Calculated properties

DFT (r2SCAN) run on huntite-type YSc3(BO3)4 finished: calculated minimum direct band gap = 5.32 eV
r2SCAN+rVV10 run on rubidium thulium neptunium sulfide (Rb3Tm3NpS8) (space group R-3m, #166) (remark: 4f levels left out) finished: calculated minimum direct band gap = 1.56 eV
hybrid DFT (HSE06) run on C14H14O6 (space group P-1) finished: calculated minimum direct band gap = 2.45 eV, calculated band-gap energy (incl. SOC) = 2.45 eV
DFT (r2SCAN) run on rubidium sodium ruthenium fluoride (Rb2NaRuF6) (space group Fm-3m, #225) finished: calculated minimum direct band gap = 0.84 eV
hybrid DFT (HSE06) run on silver cadmium aluminum selenide (AgCd2AlSe4) (space group I-42m, #121) finished: calculated minimum direct band gap = 1.85 eV, calculated band-gap energy (incl. SOC) = 1.79 eV
r2SCAN+rVV10 run on CaYAuTe3 (space group Pnma) finished: calculated minimum direct band gap = 0.96 eV, calculated band-gap energy (incl. SOC) = 0.76 eV
hybrid DFT (HSE06) run on copper cobalt fluoride (CuCo2F6) (space group P42/mnm, #136) finished: calculated minimum direct band gap = 3.14 eV
GW (G0W0@r2SCAN) run on Ca2B2O5 (space group P212121) finished: calculated minimum direct band gap = 7.93 eV, quasiparticle renormalization factor Z at the VBM = 0.80, quasiparticle renormalization factor Z at the CBM = 0.87